Computed values

GAM run on orthorhombic La2Pt4AlSi3 [C222, orthorhombic], neutral Si self-interstitial (Si_i), 30-atom cell finished: electronic density of states near the Fermi level (within about 0.4 eV) = 0.478 states/eV per atom
HSE06 run on tetragonal InSn3 [I4/mmm, tetragonal], Ge atom occupying an In lattice site (GeIn), 1 in 8 (remark: doubtful) finished: electronic density of states near the Fermi level (within about 0.4 eV) = 0.426 states/eV per atom
r2SCAN run on cubic ZrCrNi4 [F-43m, cubic], neutral Ni antisite on the Zr site (NiZr), 24-atom cell (remark: not the ground state) finished: electronic density of states near the Fermi level (within about 0.4 eV) = 0.925 states/eV per atom, degree of spin polarisation around EF = -23.07 %, cell spin magnetic moment = 22.82 μ_B, maximum local spin moment = 3.526 μ_B
BEEF-vdW run on tetragonal PdIn6 [P4/mmm, tetragonal] finished: electronic density of states near the Fermi level (within about 0.4 eV) = 0.458 states/eV per atom
HSE06 run on tetragonal Ba2MgGa4Al3 [P-4m2, tetragonal] finished: electronic density of states near the Fermi level (within about 0.4 eV) = 0.259 states/eV per atom
BLYP run on rhombohedral CsTcCl6 [R-3m, rhombohedral], Ba atom occupying a Cs lattice site (BaCs), 1 in 4 (remark: doubtful: the average over energy may be far from the value at the Fermi level itself, and can even change the other way) finished: electronic density of states near the Fermi level (within about 0.4 eV) = 0.964 states/eV per atom
r2SCAN run on rhombohedral Pd3AuSn2Sb6 [R-3, rhombohedral], Cu atom occupying a Pd lattice site (CuPd), 1 in 6 finished: electronic density of states near the Fermi level (within about 0.4 eV) = 0.429 states/eV per atom
HSE12 run on tetragonal Pt2NiGa [P4/mmm, tetragonal] finished: electronic density of states near the Fermi level (within about 0.4 eV) = 0.567 states/eV per atom
r2SCAN+rVV10+SOC run on La2Fe2Al2C [C2/m] finished: electronic density of states near the Fermi level (within about 0.4 eV) = 0.708 states/eV per atom
HSE06 run on monoclinic Na2MgIrO4 [P2/m, monoclinic], F atom occupying an O lattice site (FO) (6-fold site), 1 in 16 finished: electronic density of states near the Fermi level (within about 0.4 eV) = 0.006 states/eV per atom, cell spin magnetic moment = 3 μ_B, maximum local spin moment = 0.607 μ_B
HSE12s run on hexagonal Y2RuIn3 [P63/mmc, hexagonal], neutral In antisite on the Ru site (InRu), 36-atom cell finished: electronic density of states near the Fermi level (within about 0.4 eV) = 0.398 states/eV per atom
HSE06 run on tetragonal ScRhPt2 [P4/mmm, tetragonal] finished: electronic density of states near the Fermi level (within about 0.4 eV) = 0.588 states/eV per atom
PBEsol run on tetragonal PdAu2In [P4/mmm, tetragonal], Pt atom occupying an Au lattice site (PtAu), 1 in 16 finished: electronic density of states near the Fermi level (within about 0.4 eV) = 0.399 states/eV per atom
r2SCAN+SOC run on orthorhombic BaAu2GaGe [Cmme, orthorhombic] finished: electronic density of states near the Fermi level (within about 0.4 eV) = 0.468 states/eV per atom
PBEsol run on trigonal Mg2Pd3Sb [P-3m1, trigonal], neutral Pd antisite on the Mg site (PdMg) (site 1 of 3), 36-atom cell finished: electronic density of states near the Fermi level (within about 0.4 eV) = 0.380 states/eV per atom
r2SCAN run on SnAsTe3, Pb atom occupying an As lattice site (PbAs) in a sheet, 1 in 7 (remark: doubtful: the cells may differ in a second way, such as a distortion that only some of them made, so their differences needn't come from the stated change) finished: electronic density of states near the Fermi level (within about 0.4 eV) = 0.401 states/eV per atom
r2SCAN+SOC run on hexagonal WTi2C2Si [P63/mmc, hexagonal] finished: electronic density of states near the Fermi level (within about 0.4 eV) = 0.440 states/eV per atom
r2SCAN+SOC run on rhombohedral Sc4RuRh2Sn [R-3m, rhombohedral], In atom occupying a Sn lattice site (InSn), 1 in 4 finished: electronic density of states near the Fermi level (within about 0.4 eV) = 0.467 states/eV per atom
r2SCAN+D3(BJ)-ATM run on A15 Nb3Si [Pm-3n, cubic] finished: electronic density of states near the Fermi level (within about 0.4 eV) = 1.021 states/eV per atom
r2SCAN+SOC run on SrMgInAl2 [Imm2] finished: electronic density of states near the Fermi level (within about 0.4 eV) = 0.267 states/eV per atom
optPBE-vdW run on Sr3Ti2AlO9 [P-3m1], Hf substituting for Ti, 1 in 6 finished: electronic density of states near the Fermi level (within about 0.4 eV) = 0.392 states/eV per atom
N12 run on Pd6Au2Ag [C2/m], neutral Ag vacancy, 36-atom cell finished: electronic density of states near the Fermi level (within about 0.4 eV) = 1.333 states/eV per atom
WC run on orthorhombic La5Ru2Au [Fmmm, orthorhombic], neutral Au vacancy defect (VAu), 32-atom cell finished: electronic density of states near the Fermi level (within about 0.4 eV) = 0.940 states/eV per atom
r2SCAN run on orthorhombic YZn4Ga [Cmmm, orthorhombic] finished: electronic density of states near the Fermi level (within about 0.4 eV) = 0.269 states/eV per atom